TaCl5 adsorbed on hydroxylated wurtzite ZnO(10-10), with 3.0 terminal OH, 3.0 bridging OH and 3.0 H2O per nm², undissociated, 0.75 molecules/nm² / ωB97M-V//r²SCAN+rVV10 (remark: not checked against measurements; a bond of the surface opens) / binding energy to the surface (negative if bound): -2.77 eV
adsorbed Ru(CO)5 on Ru(0001) with preadsorbed H at 7.5 atoms/nm², supercell area of 1.59 nm² / r²SCAN+rVV10//rev-vdW-DF2 (remark: the same calculation in rev-vdW-DF2 missed its lab check on clean surfaces; a ligand is bound by another atom than usual; it may split as it lands) / ΔE_ads (negative for stable adsorption): -5.09 eV
EtOH adsorbed on β-Si3N4(10-10) with 4.5 NH2 and 4.5 NH per nm², undissociated, 0.76 molecules/nm² / ωB97M-V//r²SCAN+rVV10 (remark: not checked against measurements) / binding energy to the surface (negative if bound): -0.74 eV
SiH3CH3 adsorbed on Ni/Si-terminated NiSi(111) precovered with 2.6 Si per nm², 1.16 nm² cell / r²SCAN+rVV10//rev-vdW-DF2 (remark: the same calculation in rev-vdW-DF2 missed its lab check on clean surfaces) / ΔE_ads (negative for stable adsorption): -0.31 eV / ΔΔE_ads vs. clean surface (positive = weaker binding): 0.11 eV